transition-state theory on ωB97M-V//r²SCAN+rVV10 predicts that the etch step (*O)SiF3 + H2O(g) → *OH + SiF3(OH)(g) (H2O breaking the last Si-O back bond; once the site has reacted with 2 HF) on SiO2(101) (α-cristobalite) with a surface hydroxyl density of 4.9 nm⁻² in the form of single silanols (1.63 nm² cell) (remark: r2SCAN+rVV10 missed its lab check on barriers) has a log10 of the rate per vacant site in s⁻¹ for barrier crossing from the gas phase, 1 Torr and 25 °C of -11.0, a log10 of the rate per vacant site in s⁻¹ for barrier crossing from the gas phase, 1 Torr and 250 °C of -5.6, a log10 of the rate per vacant site in s⁻¹ for barrier crossing from the gas phase, 1 Torr and 600 °C of -2.6, a log10 k_ads→TS (s⁻¹) at 25 °C, adsorbed state as reactant of -9.2, a log10 k_ads→TS (s⁻¹) at 250 °C, adsorbed state as reactant of 0.1 and a log10 k_ads→TS (s⁻¹) at 600 °C, adsorbed state as reactant of 5.1.